PBE0@PBE predicts that a two-dimensional structure of MoSSe (both in-plane lattice constants changed by -2%) (remark: doubtful) has an E_vac − E_VBM of 5.7 eV. HSE06@PBE gives a two-dimensional structure of ordered SnPbS1.5Te0.5 (remark: doubtful) an E_vac − E_VBM of 3.1 eV.